First-principles data

When ScFeO₂Br₂ (Pmm2) is calculated with r2SCAN+U+rVV10 shifted to the HSE06 gap, the direct optical absorption onset E_onset at 1 μm⁻¹ is 2.85 eV, the calculated offset of the absorption onset above the band gap is 0.05 eV, the direct optical absorption onset E_onset at 10 μm⁻¹ is 3.32 eV, the absorption coefficient at 589 nm from direct transitions is 0.00 per μm and the η_max of an ideal 0.5 μm thick solar cell (direct transitions only) is 6.3 %.

When RbPuGe2Br8 (P-1) is calculated with r2SCAN+rVV10 shifted to the HSE06 gap, the direct optical absorption onset E_onset at 1 μm⁻¹ is 3.51 eV, the calculated offset of the absorption onset above the band gap is 0.60 eV, the direct optical absorption onset E_onset at 10 μm⁻¹ is 4.78 eV, the absorption coefficient at 589 nm from direct transitions is 0.00 per μm and the η_max of an ideal 0.5 μm thick solar cell (direct transitions only) is 1.4 %.

We ran r2SCAN shifted to the HSE06 gap on Rb₃HgZn₂F₉ (rubidium mercury zinc fluoride) (P3̄m1) and found that its direct optical absorption onset E_onset at 1 μm⁻¹ is 5.26 eV, its calculated offset of the absorption onset above the band gap is 1.02 eV, its direct optical absorption onset E_onset at 10 μm⁻¹ is 6.21 eV, its absorption coefficient at 589 nm from direct transitions is 0.00 per μm and its η_max of an ideal 0.5 μm thick solar cell (direct transitions only) is 0.0 %.

We ran r2SCAN+rVV10 shifted to the HSE06 gap on C₇H₈BrCuNO (P1̄) and found that its direct optical absorption onset E_onset at 1 μm⁻¹ is 3.52 eV, its calculated offset of the absorption onset above the band gap is 0.01 eV, its direct optical absorption onset E_onset at 10 μm⁻¹ is 3.55 eV, its absorption coefficient at 589 nm from direct transitions is 0.00 per μm and its η_max of an ideal 0.5 μm thick solar cell (direct transitions only) is 0.7 %.

We ran r2SCAN+rVV10 shifted to the HSE06 gap on K₃CeTb₂S₆ (potassium cerium terbium sulfide) (C2/m) (remark: 4f levels left out) and found that its direct optical absorption onset E_onset at 1 μm⁻¹ is 3.12 eV, its calculated offset of the absorption onset above the band gap is 0.20 eV, its direct optical absorption onset E_onset at 10 μm⁻¹ is 5.45 eV, its absorption coefficient at 589 nm from direct transitions is 0.00 per μm and its η_max of an ideal 0.5 μm thick solar cell (direct transitions only) is 2.9 %.

When C₁₄H₂₈CuN₂O₁₂S₂ (P1̄) is calculated with r2SCAN+rVV10 shifted to the HSE06 gap, the direct optical absorption onset E_onset at 1 μm⁻¹ is 4.39 eV, the calculated offset of the absorption onset above the band gap is 0.88 eV, the direct optical absorption onset E_onset at 10 μm⁻¹ is 6.38 eV, the absorption coefficient at 589 nm from direct transitions is 0.00 per μm and the η_max of an ideal 0.5 μm thick solar cell (direct transitions only) is 0.3 %.

When C₂H₆O₆Sr (P2₁2₁2₁) is calculated with r2SCAN+rVV10 shifted to the HSE06 gap, the direct optical absorption onset E_onset at 1 μm⁻¹ is 7.18 eV, the calculated offset of the absorption onset above the band gap is 0.09 eV, the direct optical absorption onset E_onset at 10 μm⁻¹ is 7.39 eV, the absorption coefficient at 589 nm from direct transitions is 0.00 per μm and the η_max of an ideal 0.5 μm thick solar cell (direct transitions only) is 0.0 %.

When MgCrTiP₃O₁₂ (R3c) is calculated with r2SCAN+U shifted to the HSE06 gap, the direct optical absorption onset E_onset at 1 μm⁻¹ is 3.93 eV, the calculated offset of the absorption onset above the band gap is 0.12 eV, the direct optical absorption onset E_onset at 10 μm⁻¹ is 4.38 eV, the absorption coefficient at 589 nm from direct transitions is 0.00 per μm and the η_max of an ideal 0.5 μm thick solar cell (direct transitions only) is 0.1 %.